formula; space group; case; theory; remark; surface formation energy with respect to the bulk and H2 molecules [J/m^2]
SnSi2Ge3; Pmn21; (100) surface, 6.1 Å film, hydrogen-capped; r2SCAN; -; 0.242
diamond cubic Si; Fd-3m; (001) surface, 5.4 Å film, hydrogen-capped; PBEsol; -; 0.485
zincblende SnC; F-43m; (110) facet, 10.7-Å-thick slab passivated with hydrogen; WC; doubtful: it includes the strain energy of another functional's geometry; -0.302
SiGe; R-3m; (10-10) surface, 4.6 Å film, hydrogen-capped; r2SCAN; doubtful: it includes the strain energy of another functional's geometry; 0.336
tin silicide SnSi3; R3m; (11-20) facet, 8.1-Å-thick slab passivated with hydrogen; r2SCAN; -; 0.107
Si3Ge2Sn; P3m1; (11-20) facet, 6.1-Å-thick slab passivated with hydrogen; PBE; -; 0.158
diamond cubic Sn; -; (001) facet, 10.0-Å-thick slab passivated with hydrogen; PBEsol+D3(BJ); doubtful: it includes the strain energy of another functional's geometry; 0.723
2H-SiC; -; (10-10) facet, 10.6-Å-thick slab passivated with hydrogen; PBEsol; doubtful: it includes the strain energy of another functional's geometry; 0.000
Ge; -; (111) facet, 16.6-Å-thick slab passivated with hydrogen; r2SCAN; doubtful: it includes the strain energy of another functional's geometry; 0.289
SiSn; Pmma; (001) facet, 18.3-Å-thick slab passivated with hydrogen; r2SCAN; -; 0.928
C; Fd-3m; (110) surface, 6.3 Å film, hydrogen-capped; PET-MAD-S 1.6 (machine-learned potential); -; -0.713
SnGe2C3; Imm2; (010) facet, 20.0-Å-thick slab passivated with hydrogen; r2SCAN; -; -0.261
tin germanide Sn2Ge3; C2/m; (100) facet, 6.2-Å-thick slab passivated with hydrogen; PBE; -; 0.424
SnGeSi4; Imm2; (010) surface, 6.0 Å film, hydrogen-capped; PBEsol; -; 0.183
Si3Ge; Cc; (010) facet, 6.7-Å-thick slab passivated with hydrogen; revPBE; doubtful: it includes the strain energy of another functional's geometry; 0.066
SnSiGe2; P3m1; (11-20) surface, 4.1 Å film, hydrogen-capped; MACE-MPA-0 (machine-learned potential); -; 0.224
Si3GeSn2; P3m1; (11-20) facet, 4.2-Å-thick slab passivated with hydrogen; LDA; doubtful: it includes the strain energy of another functional's geometry; 0.044
tin germanide SnGe5; Imm2; (010) facet, 18.5-Å-thick slab passivated with hydrogen; PET-OMAD-S (machine-learned potential); -; 0.328
Ge3Si; P3m1; (11-20) facet, 5.9-Å-thick slab passivated with hydrogen; LDA; doubtful: it includes the strain energy of another functional's geometry; 0.128
Si2GeSn; P3m1; (11-20) facet, 4.1-Å-thick slab passivated with hydrogen; r2SCAN; -; 0.208
tin germanide SnGe; R-3m; (11-20) facet, 6.6-Å-thick slab passivated with hydrogen; PBE; -; 0.288
Sn2SiGe3; P3m1; (11-20) surface, 4.2 Å film, hydrogen-capped; PET-MAD-S 1.6 (machine-learned potential); -; 0.412
Sn2GeSi; R3m; (11-20) facet, 4.3-Å-thick slab passivated with hydrogen; PET-OMat-S+D3(BJ) (machine-learned potential); -; 0.399
tin germanide SnGe3; P-3m1; (10-10) facet, 14.4-Å-thick slab passivated with hydrogen; r2SCAN; -; 0.277